DFT results

Within scalar-relativistic MP2, a single gas-phase pair of neutral Co and Ba atoms (energies in the center-of-mass system, collision at zero impact parameter, lowest state found) (remark: not checked against measurements; less sure, as one determinant describes the pair poorly) is found to have a turning-point distance for a collision energy of 1 eV of 2.144 Å.

Within ωB97M-V without VV10//ωB97X-D3(BJ), gaseous GaF3(SMe2) (name: (dimethyl sulfide)trifluorogallium) (remark: not checked against measurements) is found to have a rotationally averaged electronic polarisability in the static limit of 10.6 Å³.

VYB4 (space group Pbam) (DFT-r2SCAN optimised structure, c_0 < a_0 < b_0) was studied in r2SCAN+SOC, where its Sharvin conductance per unit area through the (001) plane equals 0.206 ×10¹⁵ S/m², its Sharvin conductance per unit area through the (100) plane equals 0.120 ×10¹⁵ S/m², its Sharvin conductance per unit area through the (010) plane equals 0.170 ×10¹⁵ S/m², its Sharvin conductance per unit area through the (110) plane equals 0.137 ×10¹⁵ S/m², its Sharvin conductance per unit area through the (101) plane equals 0.190 ×10¹⁵ S/m² and its Sharvin conductance per unit area through the (011) plane equals 0.205 ×10¹⁵ S/m².

Within PBE0-D3(BJ), the gas-phase reaction SnH3(OEt) → SnH2(OEt) + H is found to have a reaction enthalpy for bond cleavage at 298 K of 296.2 kJ/mol and a reaction entropy ΔS_r (298 K, 1 bar) of 120 J/(mol K).

Within ωB97M-V//ωB97X-D3(BJ), gaseous BCl2(NEt2) (name: dichloro(diethylamino)borane) (remark: not checked against measurements; the ion is at best metastable; a dipole-bound anion wouldn't show in this basis) is found to have an adiabatic electron affinity of -0.76 eV.

The reaction H(g) + CH3* → CH2* + H2(g) (abstraction by a radical) at a surface C atom on otherwise H-covered diamond(001)-2×1 (adjacent C-H group, surface supercell of 1.01 nm²) was studied in rev-vdW-DF2//r2SCAN+rVV10 (remark: not checked against measurements), where its E_ads of the unreacted molecule (negative = bound) equals -0.11 eV, its reaction energy ΔE, separated reactants → separated products equals -0.36 eV, its ΔE_rxn from the separated reactants to the adsorbed products, prior to desorption equals -0.41 eV and its energy cost of desorbing the gaseous product from the surface equals 0.05 eV.

Within optB86b-vdW on r2SCAN geometries, Al dissolved in Nb2N (diniobium nitride) (space group P-31m) (chemical-potential range limited by precipitation of the pure elements or by vacancies forming spontaneously, without other compounds as competing phases) (remark: not checked against measurements) is found to have an equilibrium interstitial diffusion activation energy Q in the Nb-rich limit, measured from its lowest-energy site of 5.24 eV and an equilibrium interstitial diffusion activation energy Q in the N-rich limit, measured from its lowest-energy site of 6.81 eV.

An O atom (bonded to 3 Zr at 2.04 to 2.22 Å; 0.7 Å into the amorphous ZrO2 from the interface) in a stack of bilayer of a-ZrO2 on top of a-Al2O3 was studied in r2SCAN ΔSCF on HSE06 geometries (remark: atoms' shifts narrowly missed their lab check; one small model of the interface), where its O 1s core-level shift with respect to the mean binding energy in the a-ZrO2 interior equals -0.03 eV.

wurtzite AlN with La on 8.33% of the cation sites, with the dopants filling whole columns along c (stress-free, Al44La4N48 cell) was studied in DFT-LDA, where its static dielectric constant perpendicular to c at fixed strain equals 9.97 and its ε_zz (static, z ∥ c) at constant strain equals 10.75.

an O vacancy near the interface of amorphous Al2O3 on the (001) surface of bixbyite In2O3 (4.7 Å from interface 1, on the bixbyite In2O3 side) was studied in TASK (remark: one site in one model; the same calculation in HSE06 missed its lab check), where its E_V-referenced ε(+2/+1) of bixbyite In2O3 equals 2.10 eV and its E_V-referenced ε(+1/0) of bixbyite In2O3 equals 2.22 eV.

V3Ta2Si (space group P63/mmc) (r2SCAN-optimized geometry) was studied in LAK + Boltzmann transport with a constant mean free path (remark: the same calculation in r2SCAN missed its lab check), where its apparent carrier density 1/(e·abs(⟨R_H⟩)) at 295 K equals 4.73 ×10²² cm⁻³ and its μ_H/λ at 295 K (mean free path λ in nm) equals 1.04 cm²/(V s).

the pre-reactive complex for the protonolysis reaction WCl5 + N2H4 → W(NH2NH)Cl4 + HCl in the gas phase (doublet state) was studied in ωB97X-D3(BJ), where its separation of the hydrogen and chlorine atoms between which the reaction forms a bond equals 2.54 Å and its bond order (Mayer) of the H–Cl bond formed on going from reactants to products equals 0.03.